Simulation summary

Ti–O bond-breaking reaction between OH⁻ and TiF3-OSi(OH)3 (titanium silicate in the cluster approximation) under aqueous conditions, 3 extra explicit H2O, [etchant] = 1 M, hydrolysis pathway by ωB97M-V/C-PCM//B3LYP-D4 (remark: this method missed its lab check; includes the metal's uptake of water; the metal may hold too few waters; forms with a further bridge, which can be much lower, were left out) => Gibbs energy of the reactant complex relative to the separated reactants (25 °C) -125.4 kJ/mol, Gibbs energy of the transition state relative to the separated reactants (Ti-O breaks, 25 °C) -93.9 kJ/mol, Gibbs energy of the product complex relative to the separated reactants (25 °C) -108.9 kJ/mol
Zr diffusion along the (10-11)[1-210] symmetric tilt grain boundary in hcp Ru by RPBE (remark: the same calculation in r2SCAN missed its lab check) => activation energy including any defect formation (along [1-210]) 3.47 eV, activation energy including any defect formation (along [10-1-2]) 4.29 eV, activation energy in the easiest direction minus the bulk's -0.95 eV, activation energy in the easiest direction minus the bulk's, plus the segregation energy -1.51 eV
aqueous cleavage of the Si-O bond of Si(SiH3)3-OH (a cluster model of silicon) by OH⁻, 1 M etchant, 3 more waters treated explicitly, associative channel by LC-ωPBE-D3(BJ)/SMD//B3LYP-D4 (remark: this method missed its lab check) => Gibbs energy of the reactant complex relative to the separated reactants (25 °C) -13.8 kJ/mol, Gibbs energy of the first transition state relative to the separated reactants (Si-O forms and H transfer, 25 °C) 37.8 kJ/mol, Gibbs energy of the intermediate relative to the separated reactants (adduct, 25 °C) 25.4 kJ/mol, Gibbs energy of the second transition state relative to the separated reactants (Si-O breaks, 25 °C) 43.2 kJ/mol, Gibbs energy of the product complex relative to the separated reactants (25 °C) -10.4 kJ/mol
Fe (iron) (space group Im-3m, #229), under (123)[11-1] shear, all other stress components relaxed by RPBE (remark: the same calculation in PBEsol missed its lab check; functionals differ widely for this metal) => ideal shear strength (first peak of the true stress) 8.49 GPa
baddeleyite-type hafnium oxide, defect pair of the Cu interstitial and an In dopant on a Hf site, charge 0, atom: Cu with 5 O at 1.98 to 2.32 Å, 1 In at 2.46 Å and 2 Hf at 2.66 to 2.80 Å, part of the defect by r2SCAN ΔSCF (remark: such values missed their lab check, which had only other elements) => core-level Cu 2p binding-energy shift (relative to Cu on Hf's site at charge -3) 2.57 eV, initial-state part of the Cu 2p shift (relative to Cu on Hf's site at charge -3) 2.71 eV, final-state (screening) part of the Cu 2p shift (relative to Cu on Hf's site at charge -3) -0.14 eV
rutile GeO2 (space group P42/mnm), Y on Ge's site, net spin 1 μB at charge 0 and 0 μB at charge -1 by HISS + one-dimensional multiphonon theory with HSE06 coupling (remark: from an extrapolated curve; near or past the s-wave limit, so it only shows fast capture; such values missed their lab check badly, and real capture can be far faster) => direct multiphonon capture cross-section at 300 K (hole capture at charge -1) 4.8e-13 cm²
bare Al(111), ordered monolayer of the phosphonic acid C11H23O3P (R-PO(OH)2 → RPO3H* + ½ H2, R = undec-10-enyl), 4.84 molecules per nm², 1 per cell by rev-vdW-DF2 (remark: this kind of calculation missed its lab check; such tilts were far too large) => tilt of the tails from the surface normal 34 degrees
the aqueous cleavage of the Ti-O bond of Ti(OH)3-OSi(OH)3 (a cluster model of a silicate of Ti) by HF, 3 further explicit waters, etchant at 1 mol/L, a path on which the metal first binds the new group by ωB97M-V/C-PCM//B3LYP-D4 (remark: this method missed its lab check; includes the metal's uptake of water; the metal may hold too few waters; forms with a further bridge, which can be much lower, were left out) => Gibbs energy of the reactant complex relative to the separated reactants (25 °C) -9.8 kJ/mol, Gibbs energy of the first transition state relative to the separated reactants (Ti-F forms, 25 °C) 1.3 kJ/mol, Gibbs energy of the first intermediate relative to the separated reactants (with the bond whole and a new group other than water on the metal, 25 °C) -50.3 kJ/mol, Gibbs energy of the second intermediate relative to the separated reactants (with the bond whole and a new group other than water on the metal, 25 °C) -9.5 kJ/mol, Gibbs energy of the third transition state relative to the separated reactants (Ti-O breaks, 25 °C) 2.9 kJ/mol
cubic zinc sulfide, defect pair of the H interstitial and the S vacancy, charge +1, C2v symmetry, local vibrational mode: the 3rd highest of 3, a bend or wag of H across its bonds to Zn and Zn by PBEsol at r2SCAN's lattice => harmonic wavenumber (64-site cell, one k-point) 594 cm-1
a CuInP2S6-type monolayer of CuSbP2S6, in a form that is antipolar, with alternate rows of cells reversed, on the polar form's lattice by LDA (remark: not checked against measurements) => energy relative to the polar form -70.6 meV per 10-atom cell
HfSiO4 (hafnium silicate) (space group I41/amd, #141), defect pair of antisite Si on the Hf sublattice and an Al dopant on a Si site, defect charge of -1 by r2SCAN (remark: such values missed their lab check, which had only other elements) => initial-state Hf 4f binding-energy shift from the perfect crystal (one atom 2.6 Å from the defect's centre) -0.30 eV, initial-state Hf 4f binding-energy shift from the perfect crystal (one atom 4.3 Å from the defect's centre) -0.50 eV
wurtzite GaN (space group P63mc), Mn on Ga's site next to P on N's site, charge 0, spin 2, about C3v symmetry, nucleus: P with 1 Mn at 2.24 Å and 3 Ga at 2.24 Å, part of the defect, 2.24 Å from the atom with the most spin by r2SCAN on HSE06 geometries (remark: the isotropic part lacks core polarization) => isotropic ³¹P hyperfine coupling a -53.3 MHz, axial ³¹P hyperfine coupling b (A∥ = a + 2b) -14.2 MHz